Computed values

PET-MAD run on Ta2FeO6(110) surface [P4_2/mnm, no. 136] finished: adsorption energy of intact H2O from a machine-learned potential, with geometries optimized by the same potential = -1.58 eV
PET-MAD run on SnZnCu2Se4(001) surface [I-42m, no. 121] finished: adsorption energy of intact H2O from a machine-learned potential, with geometries optimized by the same potential = -0.42 eV
PET-MAD run on In4AsSe3(112) surface [I4/mmm, no. 139] finished: adsorption energy of intact H2O from a machine-learned potential, with geometries optimized by the same potential = -0.45 eV
PET-MAD run on ZrTaC2 [R-3m], (10-14) surface finished: adsorption energy of intact H2O from a machine-learned potential, with geometries optimized by the same potential = -0.76 eV
PET-MAD run on Ta2ZrC3(10-12) surface [P-3m1, no. 164] finished: adsorption energy of intact H2O from a machine-learned potential, with geometries optimized by the same potential = -0.76 eV
PET-MAD run on W2Si(101) surface [Fddd, no. 70] finished: adsorption energy of intact H2O from a machine-learned potential, with geometries optimized by the same potential = -1.09 eV
PET-MAD run on rocksalt NbC(100) surface finished: adsorption energy of intact H2O from a machine-learned potential, with geometries optimized by the same potential = -0.49 eV
PET-MAD run on TiN(100) surface finished: adsorption energy of intact H2O from a machine-learned potential, with geometries optimized by the same potential = -0.59 eV
PET-MAD run on SnBa2Te3(20-1) surface [C2/c, no. 15] finished: adsorption energy of intact H2O from a machine-learned potential, with geometries optimized by the same potential = -0.64 eV
PET-MAD run on GaTi3N(100) surface [Pm-3m, no. 221] finished: adsorption energy of intact H2O from a machine-learned potential, with geometries optimized by the same potential = -0.97 eV
PET-MAD run on InYO3(11-20) surface [P6_3cm, no. 185] finished: adsorption energy of intact H2O from a machine-learned potential, with geometries optimized by the same potential = -1.10 eV
PET-MAD run on MgCu4In [F-43m], (100) surface finished: adsorption energy of intact H2O from a machine-learned potential, with geometries optimized by the same potential = -0.95 eV